Computed values

formula  symmetry  system  functional  shortest distance between the two Sc atoms [Å]
ScTa5Nb10C8 (scandium tantalum niobium carbide)  Cm  far pair  r2SCAN  5.897
Rh4ScSn7 intermetallic  Immm  close pair  r2SCAN  3.526